Calculated properties

Task: estimate the r²SCAN+SOC result for a cadmium atom occupying a tungsten lattice site (Cd_W) in W₂C (#162) (site fraction 1/18).
Answer: density of states within about 0.4 eV of the Fermi energy 0.459 states/eV per atom

Task: estimate the r²SCAN+D3(BJ) result for a 2D sheet of CuO₂ (#166) (number of layers: 1).
Answer: cleaving energy 0.57 J m⁻²

Task: estimate the r²SCAN+SOC result for the RhIr₃(111) surface (#221) (8.8-Å-thick slab).
Answer: work function 5.45 eV

Q: What does LDA give for a manganese atom occupying a cobalt lattice site (Mn_Co) (site 2 of 2) in NiPt₅Co₄ (#123) (12.5% Mn-doped)?
A: The density of states within about 0.4 eV of the Fermi energy is 1.369 states/eV per atom, the spin polarisation near the Fermi level is -32.66 %, the net spin magnetization integrated over the cell is 20.57 μ_B and the maximum spin magnetic moment on a single atom is 3.273 μ_B.

Task: estimate the PBEsol+SOC result for a slab model of the (101̄0) surface of In₂La₆Sb (≈8-Å-thick layer with the outermost In substituted by Zn, indices in the ordered crystal's lattice basis).
Answer: density of states within about 0.2 eV of the Fermi energy 1.695 states/eV per atom

Q: What does MVS give for a 2D sheet of ZnS₂C₂O₆F₆ (#148) (2-layer-thick film)?
A: The electron affinity χ is 1.19 eV.

Q: What does PBEsol+D3(BJ) give for In₂Ag₄B₂PSe₇ (#1) (two widely spaced dopants)?
A: The calculated largest energy gap near the Fermi level is 0.619 eV and the calculated energy gap between occupied and unoccupied states is 0.000 eV.

Task: estimate the PET-MAD-S 1.6 (machine-learned potential) result for Y5Cu4Ga (P4/mmm).
Answer: heat of formation -0.32 eV per atom

Q: What does EAM (force field) give for Mo₂W₄Ta₃ (#164)?
A: The lowest zone-center optical phonon frequency (negative if imaginary) is 95.18 cm-1.

Task: estimate the PBEsol result for the HgLiRbF₆(112̄0) surface (#149) (5.4-Å-thick slab).
Answer: mean nearest-neighbour distance 1.994 Å, separation of the film's two opposite outermost atomic planes 4.914 Å and minimum interatomic distance 1.794 Å

Q: What does vdW-DF give for the pyroxene-type FeGeO₃(001) surface (10.0-Å-thick slab)?
A: The net magnetic moment μ is 0.80 μ_B/atom.

Q: What does PBEsol give for an iodine atom occupying a tellurium lattice site (I_Te) in Cu₃TiTe₃Se (#160) (site fraction 1/12)?
A: The density of states within about 0.4 eV of the Fermi energy is 0.564 states/eV per atom.